Y2In3N5 [R-3m]; DFT (LDA); effective mass of electrons 0.16 m_e
Y2MgZrO6 [P21/c]; DFT-PBE (remark: doubtful); effective mass of electrons 1.26 m_e
AlNbO4 [P-4m2]; DFT (LDA) (remark: doubtful); effective mass of electrons 0.69 m_e
Mg6O5S [P2/m], -1.5% uniaxial strain along [010]; DFT-PBEsol; effective mass of electrons 0.32 m_e
Ce3ZrO8 [C2/m], biaxially strained by +1.5% in the (100) plane, cell otherwise fixed; DFT-PBEsol (remark: doubtful); effective mass of electrons 6.29 m_e
PbCdTe2 [P3m1]; DFT-r2SCAN; effective mass of electrons 0.33 m_e
SnSi4C5 [P3m1]; GFN1-xTB (tight binding); effective mass of electrons 0.75 m_e
GeSi3 [P3]; DFT-PBE (remark: doubtful); effective mass of electrons 0.26 m_e
ZnPtO3 [Cmcm], at a pressure of 4 GPa; DFT-PBE; effective mass of electrons 1.01 m_e
cubic rubidium cadmium trifluoride [Pm-3m], strained +2.25% in shear between [001] and [110]; TPSS; effective mass of electrons 0.44 m_e
Sr3AlAs3 [Cmce], -3% uniaxial strain along [100]; DFT-r2SCAN; effective mass of electrons 0.50 m_e
Cd3ZnSSe3 [Cm]; GLLB-SC; effective mass of electrons 0.12 m_e
Cu2InGaO4 [Pnnm], biaxially strained by +2% in the (100) plane, cell otherwise fixed; DFT-PBE (remark: doubtful: the gap is so narrow that the bands may be inverted); effective mass of electrons 0.42 m_e
BaTiO3 [Pm-3m], on the lattice of SrTiO3; DFT-PBEsol; effective mass of electrons 0.53 m_e [experimental value: unstrained BaTiO3 (phase not stated): electron mass 10 m_e (smallest effective mass, slightly oxygen-deficient)]
Al4PAs2Sb [Amm2]; DFT-PBEsol; effective mass of electrons 0.29 m_e
BaSrTi2O6 [Cm]; DFT-PBE; effective mass of electrons 1.16 m_e
Al3B3N5P [P3m1]; DFT-PBE; effective mass of electrons 0.51 m_e
MgCdZnS3 [P3m1]; DFT-PBE; effective mass of electrons 0.18 m_e
Ca4NSbBr2 [I-4m2], at a pressure of 4 GPa; revPBE+D3(BJ); effective mass of electrons 0.37 m_e
wurtzite ZnO [P63mc]; PBE+U; effective mass of electrons 0.21 m_e [experimental value: electron mass 0.28 m_e (hexagonal (C6v), single crystal)]
cesium hexaiodoplatinate (Cs2PtI6) [Fm-3m]; GLLB-SC; effective mass of electrons 0.41 m_e
KBiTi2O6 [Fm-3m]; DFT-PBE; effective mass of electrons 0.30 m_e
geikielite (magnesium metatitanate), uniaxial strain ∥ [11-20]: -3%, transverse dimensions constant; DFT-PBEsol (remark: doubtful: the k-points may have missed a band edge, or a crossing of bands); effective mass of electrons 3.53 m_e
LiAlTi2O6 [Pmm2], at 6 GPa; DFT-r2SCAN (remark: doubtful); effective mass of electrons 4.09 m_e
Pb2HfZrO6 [R3m], ε_biax = -1.2% in the (11-20) plane; vdW-DF-cx; effective mass of electrons 0.35 m_e
BaAuTeF [P4/nmm]; PBE+D3(BJ); effective mass of electrons 0.35 m_e
BaAl2SnO6 [R3]; DFT-PBEsol; effective mass of electrons 0.30 m_e
NaMgHBr2 [Pmmm]; PBEsol+D3(BJ) (remark: doubtful); effective mass of electrons 0.37 m_e
YAl3N4 [Pm-3m], on the lattice of ScAl3N4; DFT-PBE; effective mass of electrons 0.33 m_e
YInSi2O7 [C2]; DFT-PBEsol; effective mass of electrons 0.46 m_e
cubic perovskite PbSnO3 [Pm-3m], at 3 GPa; MS2; effective mass of electrons 0.26 m_e
Ba2LaNbO6 [Pmm2]; DFT-PBEsol; effective mass of electrons 1.46 m_e